First-principles data

With SCAN+rVV10, we obtain for the neutral Li_i defect in Mg2RuFeO6 (space group R3) (40-atom cell) a total spin moment per cell of 31 μB and a maximum local spin moment of 4.106 μB.
With rev-vdW-DF2, we obtain for the neutral Va_Pt defect (3-fold site) in Pt2S3 (space group R-3m) (40-atom cell) a N(E) within ~0.4 eV of EF of 0.254 states/eV per atom.
Calculations on a neutral vanadium-on-Mn antisite in V6MnIn (space group Pm-3) (32-atom cell) with MS-PBEl yield a N(E) within ~0.4 eV of EF of 1.027 states/eV per atom.
With r²SCAN, we obtain for the (10-10) surface of Sc2Fe3Si (space group P63/mmc) (4.2 Å film) a net magnetization of 1.06 Bohr magnetons per atom.
With BEEF-vdW, we obtain for the N_S defect (site 2 of 3) in Sc5GeS5 (space group C2/m) (1 in 20) (remark: doubtful: it includes the strain energy of another functional's geometry) a substitutional energy of 1.47 eV.
Calculations on the Zr_Sr defect in SrY2Al9 (space group R-3m) (1 in 4) with r²SCAN+SOC yield a substitutional energy of 0.60 eV.
Calculations on the (100) YZrBi surface (space group I4/mmm) (4.3 Å film) with HSE03+SOC yield an electron work function of 3.54 eV.
Calculations on Ti2InGa (space group P4/mmm) with r²SCAN yield a formation energy from the elements of -0.40 eV/atom.
Calculations on the (110) Ba2SrMg surface (space group P4mm) (15.0 Å film) with BEEF-vdW (remark: doubtful: it includes the strain energy of another functional's geometry) yield a surface energy of 0.38 J/m².
Calculations on Cu3Ag2Zn (space group Cmmm) with rMS-RPBEl yield a N(E) within ~0.4 eV of EF of 0.283 states/eV per atom.
Calculations on Mg2Sc3Pd3 (space group P63/mcm) with r²SCAN yield a N(E) within ~0.4 eV of EF of 0.718 states/eV per atom.
Calculations on the neutral Va_Bi defect in Sr2HgPBi (space group P2_1/m) (30-atom cell, from the pure elements) with r²SCAN yield an E_f of 1.70 eV.
Calculations on the (0001) NiCu2 surface (space group P-3m1) (12.2 Å film) with HSE12s (remark: doubtful: the run may have ended in a false, metastable or unconverged electronic or spin state) yield a N(E) within ~0.2 eV of EF of 0.416 states/eV per atom.
With GGA-PBEsol, we obtain for Ag2GeS3 (space group Imm2) a N(E) within ~0.2 eV of EF of 0.095 states/eV per atom.
Calculations on the (111) β-Mg2Si surface (11.0 Å film) with r²SCAN yield an average nearest-neighbor distance ⟨dNN⟩ of 2.704 Å, a height difference between the highest and lowest nuclei in the film of 8.753 Å and a closest atom–atom distance of 2.668 Å.
Calculations on Ba4SrCa3 (space group P4/mmm) with HSE06 yield a N(E) within ~0.4 eV of EF of 1.388 states/eV per atom.
Calculations on Nb2CuAl3 (space group P63/mmc) with HSE06 yield a c33 of 346.9 GPa, a c44 of 117.5 GPa and a Poisson's ratio (Hill) of 0.198.
With GGA-PBEsol, we obtain for the neutral Va_Sr defect (site 1 of 2) in Sr8Sb5Te (space group I-4) (28-atom cell, from the pure elements) an E_f of 3.51 eV.
Calculations on the (110) Sr2RuH6 surface (space group Fm-3m) (5.3 Å film) with TPSS yield a valence band maximum below the vacuum level of 3.77 eV.
With r²SCAN, we obtain for the (110) surface of NaBaHgBi (space group F-43m) (14.1 Å film) a valence band maximum below the vacuum level of 3.43 eV.
Calculations on a neutral Ca vacancy in CaFeOSe (space group Pnma) (32-atom cell) with GGA-PBEsol (remark: doubtful) yield a total spin moment per cell of 0.255 μB and a maximum local spin moment of 3.018 μB.
With r²SCAN, we obtain for La2IrNi4Sb3 (space group P-4m2) a cell length a of 4.338 Å and a c-axis lattice parameter of 10.23 Å.
Calculations on CaYAl2Si2 (space group C2/m) with r²SCAN yield a cell length a of 7.211 Å, a unit-cell parameter b of 4.154 Å, a c-axis lattice parameter of 8.506 Å, a theoretical density of 3.117 g/cm3, an average nearest-neighbor distance ⟨dNN⟩ of 2.668 Å and an average distance from Y to its 12 nearest neighbors of 3.175 Å.
With PBE0, we obtain for GeSb2Te4 (space group R3m) (remark: doubtful) a calculated widest band gap in the vicinity of the Fermi level of 1.178 eV and a calculated HOMO-LUMO gap of 1.178 eV.
Calculations on Ni substituting for Nb in A15 Nb3Si (space group Pm-3n) (1 in 24) with HSE06 yield a substitutional energy of -0.08 eV.
Calculations on the neutral Va_Al defect in Hf5AlSn2 (space group C2/c) (32-atom cell, from the pure elements) with MS-PBEl (remark: doubtful: it includes the strain energy of another functional's geometry) yield an E_f of 3.68 eV.
Calculations on the neutral Zr_Ir defect in ZrNbMoIr (space group F-43m) (32-atom cell, from the pure elements) with optB88-vdW (remark: doubtful: it includes the strain energy of another functional's geometry) yield an E_f of 2.29 eV.
Calculations on the (010) Fe5Ni surface (space group C2/m) (7.3 Å film) with GGA-PBEsol (remark: not the ground state) yield an average nearest-neighbor distance ⟨dNN⟩ of 2.414 Å, a height difference between the highest and lowest nuclei in the film of 6.350 Å and a closest atom–atom distance of 2.399 Å.
With MACE-MPA-0 (machine-learned potential), we obtain for Lu5ScZn5Si (space group Cmm2) a formation energy from the elements of -0.40 eV/atom.
With HISS, we obtain for the (100) MgCoGe surface (space group P4/nmm) (5.8 Å film) (remark: doubtful: it includes the strain energy of another functional's geometry) a surface energy of 1.70 J/m².
Calculations on a neutral Pd-on-Zn antisite in TiPdZnAl (space group F-43m) (32-atom cell, from the pure elements) with MACE-MPA-0 (machine-learned potential) yield an E_f of -1.15 eV.
Calculations on the Ba_La defect (next to 4 Ga and 10 La) in La8FeGa2 (space group P-1) (1 in 24) with GGA-PBEsol yield a substitutional energy of 0.39 eV.